Simulation summary

1. tetragonal TiCoNiAl<sub>3</sub> [I4/mmm]: LDA (remark: doubtful: it includes the strain energy of another functional's geometry) energy of mixing from TiNi2Al3 and TiCo2Al3 in the P4/mmm structure 23.62 meV/atom